Computed values

Sc3CuIn2 (No. 123); r²SCAN; nearest neighbours (Sc–Cu): 2.80 Å; nearest neighbours (Sc–In): 3.11 Å
PtAu3 (No. 12); r²SCAN; mean Bader basin volume (Pt): 17.1 Å³; mean Bader basin volume (Au): 16.8 Å³
2H-LiTaSe2 (No. 194); r²SCAN; electron effective mass: 0.52 m_e
AgSe5 (No. 9); r²SCAN+rVV10; plasma frequency: 1.18 eV; rms Fermi velocity: 1.98 ×10⁵ m/s; resistivity times mean free path: 77.8 ×10⁻¹⁶ Ω m²; lowest plasma frequency: 0.69 eV; highest plasma frequency: 1.66 eV; resistivity times mean free path along best axis: 45.1 ×10⁻¹⁶ Ω m²
Rh4Cu2B3 (Amm2); r²SCAN; volume: 11.0 Å³/atom
ScPd7P2 (No. 139); r²SCAN; unscreened plasma energy of free electrons: 4.18 eV; least unscreened plasma energy over polarisations: 3.64 eV; sunlight absorbed by an opaque piece: 45 %; daylight through a 10 nm film: 20 %; width of hyperbolic range: 0.00 eV; mean interband ε2 from 800 to 2500 nm: 20
La4AsSeS2 (No. 10); r²SCAN+rVV10; mean Bader charge (La): 1.59 e; mean Bader charge (As): -1.79 e; mean Bader charge (Se): -1.46 e; mean Bader charge (S): -1.56 e
Ca2AcPaSe6 (No. 146); r²SCAN+rVV10; computed least direct gap: 1.90 eV; computed band gap with spin-orbit coupling: 1.67 eV
FeB (No. 63); r²SCAN; colour CIELAB (L*): 74; colour CIELAB (a*): 2; colour CIELAB (b*): 1; colour CIELAB (C*): 2
Pd2CuZn (No. 123); r²SCAN; reflectance (450 nm): 53 %; reflectance (550 nm): 59 %; reflectance (633 nm): 63 %; reflectance (650 nm): 63 %
PtSe2 (No. 61); r²SCAN+rVV10; nearest neighbours (Se–Se): 2.42 Å; nearest neighbours (Pt–Se): 2.43 Å
MgMnTeO6 (No. 149); r²SCAN+U; electron mass (in the ab plane): 2.8 m_e; electron mass (along c): 2.5 m_e
Ca2RhPd3Ga4 (P-4m2); r²SCAN; width of hyperbolic range: 0.00 eV; mean interband ε2 from 800 to 2500 nm: 48
SrCaCd2Pb2 (No. 156); r²SCAN; interband ε2 (3 eV): 13; interband ε2 (5 eV): 4.2
BaAc2H8 (No. 71); r²SCAN; hole mass (along a): 0.38 m_e; hole mass (along c): 0.94 m_e; hole mass (along b): 1.7 m_e
Rb2CeCrO4 (No. 164); HSE; sizes of the largest moments within atomic spheres (Cr): 2.71 μB; sizes of the largest moments within atomic spheres (Ce): 0.91 μB
Rb4KCuSb2 (No. 166); r²SCAN+rVV10; electrons per atom (filled shells, Sb 5s): 1.7; band centre from the valence band top (filled shells, Sb 5s): -7.91 eV; electrons per atom (filled shells, Sb 5p): 4.7; band centre from the valence band top (filled shells, Sb 5p): -0.90 eV
buetschliite-type K2Mn(SeO3)2; r²SCAN+U; magnetic moment: 0.00 μB/atom
Ba5Ag4In (P4/mmm); r²SCAN; permittivity at 633 nm (ε1): 1.2; permittivity at 633 nm (ε2): 6.1
SrCe5P6 (No. 12); r²SCAN+rVV10; mean Bader charge (Sr): 1.42 e; mean Bader charge (Ce): 1.71 e; mean Bader charge (P): -1.66 e
Na3Ce2MnS6 (No. 12); r²SCAN; states at the Fermi level: 0.86 per eV per atom
CsNdCdTe3 (No. 63); r²SCAN+rVV10; elastic constant (C11): 48.3 GPa; elastic constant (C12): 13.0 GPa; elastic constant (C13): 9.6 GPa; elastic constant (C22): 24.7 GPa; elastic constant (C23): 9.2 GPa; elastic constant (C33): 60.4 GPa
Y4SiTe2Se (No. 10); r²SCAN+rVV10; mean Bader charge (Y): 1.69 e; mean Bader charge (Si): -2.27 e; mean Bader charge (Te): -1.45 e; mean Bader charge (Se): -1.62 e
Gd3Au4Al2 (No. 12), recoil-free γ-ray resonance absorption by gadolinium-155; r²SCAN; mean isomer shift against a source in SmPd3: 0.38 mm/s